Computed values

Q: What does DFT (PBEsol) give for Cd3MgS3Te in R3m?
A: The C13 is 38.28 GPa, the C33 is 84.83 GPa, the C44 is 13.91 GPa, the Poisson's ratio (Voigt–Reuss–Hill average) is 0.364, the polycrystalline longitudinal sound velocity is 4.026 km/s and the polycrystalline transverse sound velocity is 1.861 km/s.

Task: estimate the rVV10 result for iodyl fluoride (IO2F) in #9 (+1% equibiaxial strain in (010)).
Answer: longest O bond length in the first coordination shell 1.893 Å and out-of-plane strain ε_⊥ for the (010) orientation -0.807 %

Task: estimate the DFT-LDA result for AlBN2 in #8 (-0.5% equibiaxial strain in (100)).
Answer: theoretical direct band gap 3.507 eV

Task: estimate the DFT (PBEsol) result for K2NaTa3O9 in P-3m1.
Answer: heat of formation -2.72 eV atom⁻¹

Task: estimate the DFT (PBEsol) result for Li3Lu2ScPt3Sn3 in Imm2 (remark: doubtful).
Answer: CBM effective mass 1.28 m_0

Q: What does r2SCAN+D3(BJ) give for BaRbCO3F in #187 (remark: doubtful)?
A: The hole effective mass (harmonic mean over directions) is 5.491 m_0.

Task: estimate the r2SCAN meta-GGA result for Al3YO6 in #146 (+1.5% [0001] uniaxial strain).
Answer: total (electronic + ionic) dielectric constant 13.5

Q: What does PBEsol+D3(BJ) give for silver metaphosphate (AgPO3) in #12?
A: The hole effective mass (harmonic mean over directions) is 1.114 m_0.

Task: estimate the M06-HF result for Al3ScN4 in #38.
Answer: theoretical direct band gap 9.756 eV

Q: What does r2SCAN meta-GGA give for Ta5Cr in C2/m (+1% uniaxial strain along [001])?
A: The longest Ta bond length in the first coordination shell is 3.481 Å and the mean strain normal to the load axis is -0.337 %.

Q: What does r2SCAN+D3(BJ) give for MgVI3Br in C2/m?
A: The theoretical energy band gap is 2.04 eV.

Task: estimate the HSE06 hybrid DFT result for Cd3PbTe4 in #8.
Answer: theoretical density 6.034 g cm⁻³, average nearest-neighbor distance 2.856 Å, cell parameter a 16.88 Å, cell length b 4.683 Å, c 7.753 Å and angle between the a and c axes of the conventional cell 108.7 °

Task: estimate the B3LYP result for Cd4HgZnTe6 in P3m1.
Answer: theoretical direct band gap 1.104 eV

Task: estimate the HSE06 hybrid DFT result for Ga4AsPSb2 in I-4 (+1% uniaxial strain along [100]) (remark: without LO-TO splitting).
Answer: highest-frequency Γ mode without LO–TO splitting 343 cm^-1

Q: What does HSE12s give for Ru2MoW3 in #123 (constrained to the Nb3MoRu2 lattice)?
A: The theoretical energy band gap is 0.00 eV.

Task: estimate the OFR2 result for Ta4Mo in R-3m.
Answer: cell volume per atom 17.2 Å³ per atom

Q: What does DFT (PBEsol) give for HgCd3S4 in R3m?
A: The heat of formation is -0.53 eV atom⁻¹.

Task: estimate the PET-OMat-S (machine-learned potential) result for TaTi3Si4 in Pmm2 (remark: without LO-TO splitting).
Answer: highest-frequency Γ mode without LO–TO splitting 403 cm^-1

Q: What does HSE06 hybrid DFT give for BeCdPH in #156?
A: The cell volume per atom is 13.5 Å³ per atom.

Task: estimate the SevenNet-0 (machine-learned potential) result for MgSnF6 in C2/m.
Answer: lowest zone-center optical phonon frequency (negative if imaginary) -39.51 cm^-1

Q: What does rev-vdW-DF2 give for HfZrS4 in C2/c?
A: The cell volume per atom is 21.8 Å³ per atom.

Q: What does HSE06 hybrid DFT give for Cu4RhSc in #216?
A: The cell volume per atom is 13.5 Å³ per atom.

Task: estimate the HSE06 hybrid DFT result for MgLa2GeO6 in R-3 (+1% uniaxial strain along [11-20]).
Answer: cell volume per atom 11.7 Å³ per atom

Task: estimate the DSH result for GaIn3ScN5 in #160.
Answer: theoretical energy band gap 1.46 eV